compound, space group, case, theory, computed band gap [eV]
monoclinic SbAsSe3, "C2/m, #12", -, r2SCAN+D3(BJ), 0.47
Y2AlN3, P-3m1, -, HSE03, 1.24
orthorhombic HfMoGe, "Pnma, #62", "ε_[010] = +1%, uniaxial", HISS, 0.00
LaH2I, P-3m1, -, r2SCAN+D3(BJ), 2.51